First-principles data

Calculations on Cu self-diffusion along the coincidence interface of Cu(111) with Al-terminated wurtzite AlN(0001) (near-coincidence 13:9 cell, rotated through 13.9°, AlN layer under -2.2% and -2.2% in-plane strain) with r2SCAN (remark: this method missed its lab check; an idealized interface) yield a formation energy of the Cu vacancy of 1.07 eV and a formation energy of the Cu self-interstitial of 2.26 eV.

With r2SCAN, we obtain for Cu self-diffusion along the symmetric Σ5 [001] tilt boundary with (310) boundary plane in fcc Cu (remark: this method missed its lab check) a formation energy of the Cu vacancy of 0.68 eV and a formation energy of the Cu self-interstitial of 0.31 eV.

Calculations on Cu self-diffusion along the coincidence interface of Cu(111) with C-terminated 3C-SiC(-1-1-1) (matched at 13:9 surface cells, rotated by 13.9°, SiC strained by -1.4% and -1.4%) with r2SCAN (remark: this method missed its lab check; an idealized interface) yield a formation energy of the Cu vacancy of 0.55 eV and a formation energy of the Cu self-interstitial of 2.77 eV.

Calculations on Cu self-diffusion along the coincidence interface of Cu(111) with W(110) (matched at 10:8 surface cells, rotated by 5.3°, W strained by -0.3% and -2.3%) with PBEsol (remark: the same calculation in r2SCAN missed its lab check; an idealized interface) yield a formation energy of the Cu vacancy of 1.04 eV and a formation energy of the Cu self-interstitial of 2.85 eV.

Calculations on Cu self-diffusion along the coincidence interface of Cu(111) with N-terminated TiN(111) (matched at 4:3 surface cells, rotated by 30°, TiN strained by -2.4% and -2.4%) with r2SCAN (remark: this method missed its lab check; an idealized interface; may depend on the cell's width) yield a formation energy of the Cu vacancy of 0.29 eV and a formation energy of the Cu self-interstitial of 2.53 eV.

With PBEsol, we obtain for Cu self-diffusion along the coincidence interface of Cu(111) with Ti(0001) (coincidence lattice with 4:3 surface cells, θ = 30°, ε(Ti) = -0.6%, -0.6%) (remark: the same calculation in r2SCAN missed its lab check; an idealized interface; metastable, as the host can rebuild around the defect) a formation energy of the Cu vacancy of 1.25 eV.

Calculations on Cu self-diffusion along the coincidence interface of Cu(111) with two sheets of graphene (near-coincidence match of 12:13 surface cells, in-plane rotation 16.1°, misfit accommodated by straining graphene -1.5% and -1.5%) with rev-vdW-DF2 (remark: the same calculation in r2SCAN missed its lab check; an idealized interface) yield a formation energy of the Cu vacancy of 0.82 eV and a formation energy of the Cu self-interstitial of 0.89 eV.